At the LDA level, Ca2ZnWO6 (No. 146) shows a computed band gap of 3.19 eV.